Calculated properties

We ran DFT (PBEsol) on the (10-10) surface of AgCl in P63mc (7.3 Å film) and found that its surface energy is 0.07 J/m².
We ran SevenNet-0 (machine-learned potential) on YFeNi2Pt2 in Amm2 and found that its shear modulus (Hill average) is 46.67 GPa, its Young's modulus (Hill average) is 127.5 GPa, its highest zone-centre vibration of the computed cell is 293.4 cm⁻¹, its Poisson's ratio (Hill average) is 0.366, its longitudinal speed of sound in a polycrystal is 4.404 km/s and its transverse speed of sound in a polycrystal is 2.027 km/s.
We ran DFT (PBE) on BiS$_{2}$ in C2/m and found that its energy of formation is -0.28 eV per atom.
We ran PBE+D3(BJ) on a 2D form of ordered InTe$_{0.25}$Se$_{0.625}$S$_{0.125}$ in Pm (1L) and found that its electron affinity is 4.30 eV.
When ordered CdS$_{0.2}$Te$_{0.8}$ (11$\bar{2}$0) in R3m (8.9 Å slab) is calculated with DFT (PBE) (remark: doubtful: it includes the strain energy of another functional's geometry), the surface energy is 0.17 J/m².
When InC (0001) in P6$_{3}$/mmc (5.0 Å slab) is calculated with DFT (PBEsol), the mean distance to the nearest neighbour is 2.213 Å, the distance between the film's outermost nuclei is 2.546 Å and the shortest distance between two atoms is 2.213 Å.
When ordered W$_{0.25}$Mo$_{0.75}$SeS$_{0.5}$Te$_{0.5}$ in Pm is calculated with PBE+D3(BJ), the energy of formation is -0.60 eV per atom.
When ScGaO$_{3}$ (100) in C2/m (12.5 Å slab) is calculated with DFT (PBE) (remark: doubtful: it includes the strain energy of another functional's geometry), the surface energy is 0.52 J/m².
We ran DFT (PBE) on WMo$_{2}$ (10$\bar{1}$0) in P$\bar{3}$m1 (15.3 Å slab) and found that its work function is 4.05 eV.
We ran DFT-LDA on Se substituting for S (next to 5 Zr) in HfZr3Si4S4 in I4mm (1 in 8) (remark: doubtful: it includes the strain energy of another functional's geometry) and found that its substitution energy is 0.79 eV.
We ran RPBE on Pb incorporated on the Na sublattice in NaSrIn$_{3}$P$_{4}$ in P$\bar{4}$3m (substituted fraction x = 1/4) (remark: doubtful: it includes the strain energy of another functional's geometry) and found that its substitution energy is 1.99 eV.
When Ta$_{2}$NbN$_{3}$ in Ima2 is calculated with DFT (PBE), the calculated band gap is 0.00 eV.